{"compound": "Zn substituted at the Nb position in non-crystalline Ni60Nb40", "system": "mean over sites", "method": "r2SCAN", "remark": "not checked against measurements; a learned potential made the glass; only 2 sites gave a value; sites were chosen for an easy hop of the host's atom", "binding energy of the solute–V_Nb pair at neighbouring sites (positive = bound) [eV]": -0.13, "vacancy-mediated migration barrier into an adjacent Nb vacancy [eV]": 0.40}
{"compound": "Ag substituted at the Nb position in non-crystalline Ni60Nb40", "system": "mean over sites", "method": "PBEsol on r2SCAN geometries", "remark": "not checked against measurements; a learned potential made the glass; only 2 sites gave a value; sites were chosen for an easy hop of the host's atom", "binding energy of the solute–V_Nb pair at neighbouring sites (positive = bound) [eV]": -0.08, "vacancy-mediated migration barrier into an adjacent Nb vacancy [eV]": 0.79}